Formula & Space group & Case & Functional & Volume in LDA [Å³ per atom] & Formation energy in LDA [eV per atom] \\
\hline
Ca₃Al₃N₅ & P1̄, No. 2 & compare: mixture & LDA & 12.67 & -1.497 \\
ZrTa₂B₄ & Immm, No. 71 & compare: mixture & LDA & 10.43 & -0.935 \\
Hf2TiO6 & P42/mnm & compare: mixture & LDA & 11.44 & -3.638 \\
La2ZnNiO6 & R-3 & compare: mixture & LDA & 10.96 & -2.610 \\